{"compound": "Co2ScSnO6", "space_group": "#146", "method": "r2SCAN+U", "mean Bader basin volume (Co) [Å³]": 8.4, "mean Bader basin volume (Sc) [Å³]": 8.5, "mean Bader basin volume (Sn) [Å³]": 9.9, "mean Bader basin volume (O) [Å³]": 12.0}
{"compound": "Ca3In4Al2", "space_group": "#12", "method": "DFT (r2SCAN)", "elastic constant (C46) [GPa]": -4.4}
{"compound": "La2Ni3GaSn4", "space_group": "#115", "method": "DFT (r2SCAN)", "volume [Å³/atom]": 21.0}
{"compound": "ordered Ba0.75Ca0.25Zn", "space_group": "#123", "method": "DFT (r2SCAN)", "formation energy [eV/atom]": -0.17}
{"compound": "TlBaSCl", "space_group": "#160", "method": "r2SCAN+rVV10", "hole mass (in the ab plane) [m_e]": 2.0, "hole mass (along c) [m_e]": 1.3}
{"compound": "Co3VSe4", "space_group": "#160", "method": "r2SCAN shifted to the HSE06 gap", "theoretical onset above band gap [eV]": 0.00, "onset of direct absorption at 10 per μm [eV]": 1.83, "direct absorption at 589 nm [per μm]": 24, "efficiency of an ideal solar cell 0.5 μm thick by direct absorption [%]": 28.3}
{"compound": "C13H15F3N2OS", "space_group": "P21", "method": "r2SCAN+rVV10", "electrons per atom (filled shells, C 2p)": 2.7, "band centre from the valence band top (filled shells, C 2p) [eV]": -4.78, "electrons per atom (filled shells, H 1s)": 0.6, "band centre from the valence band top (filled shells, H 1s) [eV]": -4.87, "electrons per atom (filled shells, O 2p)": 4.8, "band centre from the valence band top (filled shells, O 2p) [eV]": -2.78}
{"compound": "C9H16N2O4S", "space_group": "#4", "method": "r2SCAN+rVV10", "distance to the next valence band [eV]": 0.00}